Computed values

Pt replacing Au (Pt_Au) (site 1 of 3) in La2Au4Al3Si (P-4m2, tetragonal) (on 1 of 16 sublattice sites) was studied in r2SCAN+D3(BJ)-ATM+SOC (remark: doubtful: it includes the strain energy of another functional's geometry), where its substitution energy E_sub equals -0.70 eV. TiNb2Ru6Al3 (Immm, orthorhombic) was studied in MACE-MPA-0 (machine-learned potential), where its lowest q = 0 optical phonon frequency ν_opt (minus sign if imaginary) equals 138.1 1/cm. Within PBEsol, MgRh3B (Pm-3m, cubic) is found to have a bulk modulus of 198 GPa. Within r2SCAN+D3(BJ), the (101) surface of CaCl2 (P42/mnm) (3.5 Å film) is found to have a surface energy per unit area of 0.44 J/m2. Within r2SCAN, CaNi4Sb2 (P42/mnm) is found to have a lattice parameter a of 7.625 Å, a c-axis length of 3.923 Å, a D_calc of 7.549 g/cm^3, an average nearest-neighbor distance of 2.584 Å and a shortest interatomic distance of 2.501 Å. Within PBEsol, Au replacing Ir (Au_Ir) in HfIrCu4 (F-43m, cubic) (on 1 of 4 sublattice sites) is found to have a DOS within ~0.4 eV of EF of 0.536 states/eV per atom. Within r2SCAN, the (110) surface of Pd8AgGa2 (C2/m) (11.4 Å film) is found to have a WF of 4.57 eV. an ordered Cd0.4Zn0.6Se(11-20) slab (R3m, rhombohedral) (4.1 Å thick film) was studied in r2SCAN+D3(BJ)-ATM, where its ionization potential (IP) equals 6.04 eV. A neutral vacancy on the Ru sublattice (V_Ru) (site 1 of 4) in Ru6CoCuAl8 (P4/mmm, tetragonal) (calculated in a cell of 32 atoms) was studied in r2SCAN, where its DOS within ~0.4 eV of EF equals 0.516 states/eV per atom. Within PET-OMat-S (machine-learned potential), a neutral Au vacancy (site 5 of 5) in PdAu12Ag3 (P4/mmm) (32-atom cell, from the pure elements) is found to have a formation energy E_f of 0.53 eV. a TiSiSb(100) slab (P4/nmm, tetragonal) (5.4 Å thick film) was studied in r2SCAN, where its WF equals 4.38 eV. A neutral Mn-on-Zr antisite (Mn_Zr) in CuMnZrS4 (Imma, orthorhombic) (calculated in a cell of 28 atoms) was studied in PBEsol+DMFT, where its maximum dynamically screened moment of a d shell in the paramagnetic state equals 3.887 Bohr magnetons and its max. instantaneous d moment equals 4.021 Bohr magnetons. IrNiSi (P4/nmm, tetragonal) was studied in PET-OMat-S (machine-learned potential), where its bulk modulus equals 220 GPa. A (101)-oriented film of Hf2Ni2Ga (slab thickness of about 12 Å, indexed in the ordered cell, Ni atoms nearest the surface replaced with Co) was studied in HSEsol, where its calculated bandgap energy equals 0.00 eV. ordered Nb0.75Ta0.25W1.5Mo0.5 (Immm, orthorhombic) was studied in PET-OMat-S (machine-learned potential), where its Hill shear modulus equals 91.57 GPa, its Young's modulus (Voigt–Reuss–Hill average) equals 244.6 GPa, its ω_max(Γ) of the simulation cell equals 265.0 1/cm, its mixing energy relative to NbW2Mo and NbW2Ta in the Immm structure equals -3.810 meV atom⁻¹, its νH equals 0.336 and its longitudinal acoustic velocity (polycrystalline average) equals 5.045 km/s. Within optPBE-vdW, a UTcC2(001) slab (Pnma, orthorhombic) (5.5 Å thick film) is found to have a DOS within ~0.2 eV of EF of 1.397 states/eV per atom. A neutral vacancy on the Zn sublattice (V_Zn) (12-fold site) in CaZn2 (P6_3/mmc, hexagonal) (calculated in a cell of 36 atoms) was studied in r2SCAN+D3(BJ), where its DOS within ~0.4 eV of EF equals 0.429 states/eV per atom. CaY2Ru (P4/mmm, tetragonal) was studied in PET-MAD-S 1.6 (machine-learned potential), where its Hill shear modulus equals 19.79 GPa, its Young's modulus (Voigt–Reuss–Hill average) equals 51.10 GPa, its stiffness matrix element C11 equals 107.8 GPa, its stiffness matrix element C12 equals 0.83 GPa, its stiffness matrix element C13 equals 24.95 GPa and its stiffness matrix element C33 equals 55.94 GPa. Within HSE06, Pb substituting for Ni in PdNiGe (P4/nmm) (1 in 8) is found to have a substitution energy E_sub of 4.65 eV. A sheet of PtTeCl2 was studied in r2SCAN+D3(BJ)-ATM, where its electron affinity χ equals 5.37 eV. ordered Mg0.875Zn0.125O (P4/mmm, tetragonal) was studied in HSE06, where its calculated maximum gap around the Fermi energy equals 4.864 eV and its calculated highest occupied to lowest unoccupied eigenvalue gap equals 4.864 eV. Within EV93, Ba6Ru2N6O (R-3, rhombohedral) is found to have a DOS within ~0.4 eV of EF of 0.378 states/eV per atom, a spin polarization ratio near the Fermi energy of 50.37 % and a maximum spin magnetic moment on a single atom of 0.708 Bohr magnetons. Within PET-OMat-S (machine-learned potential), Al substituting for Ga (site 1 of 3) in Y2Cu3InGa4 (C222) (1 in 12) is found to have a substitution energy E_sub of -0.07 eV. Cu2CdSiTe3S (Pc, monoclinic) was studied in SevenNet-l3i5+D3(BJ) (machine-learned potential), where its transverse elastic wave velocity in the polycrystal equals 1.696 km/s and its θD^el equals 194.6 K. Hf3PdCu2Zn3 (P-62m) was studied in PBEsol, where its DOS within ~0.4 eV of EF equals 0.672 states/eV per atom. a Ti2Co3Si(10-10) slab (P6_3/mmc, hexagonal) (4.1 Å thick film) was studied in SOGGA, where its DOS within ~0.2 eV of EF equals 1.110 states/eV per atom. Hf substituting for In in MgInAlTe4 (I-4) (1 in 5) was studied in HSE06, where its calculated maximum gap around the Fermi energy equals 1.452 eV, its calculated highest occupied to lowest unoccupied eigenvalue gap equals 0.847 eV, its net spin magnetic moment per cell equals 1 Bohr magnetons and its maximum spin magnetic moment on a single atom equals 0.618 Bohr magnetons. Within r2SCAN+D3(BJ), HfZrVTeSe5 (P1) is found to have a ΔEf of -1.19 eV/atom. ordered YAs0.5Sb0.5 (P6_3/mmc, hexagonal) was studied in PBEsol, where its stiffness matrix element C33 equals 130.3 GPa, its stiffness matrix element C44 equals 63.73 GPa, its νH equals 0.252, its longitudinal acoustic velocity (polycrystalline average) equals 4.721 km/s, its transverse elastic wave velocity in the polycrystal equals 2.717 km/s and its θD^el equals 301.6 K. Within PBEsol, a neutral Co-on-Fe antisite (Co_Fe) in Fe2Co3 (I4/mmm, tetragonal) (calculated in a cell of 25 atoms) is found to have a mean radial displacement of the defect's first coordination shell (positive outward) of 0.018 Å and a displacement d_max of the most displaced host atom of 0.041 Å. Hf2NbCN2 (I4mm, tetragonal) was studied in r2SCAN, where its lattice parameter a equals 3.194 Å, its c-axis length equals 13.63 Å, its D_calc equals 11.70 g/cm^3, its average nearest-neighbor distance equals 2.230 Å and its shortest interatomic distance equals 2.206 Å. a La2Mo2C3(010) slab (C2/m, monoclinic) (6.9 Å thick film) was studied in PBEsol, where its DOS within ~0.2 eV of EF equals 0.637 states/eV per atom.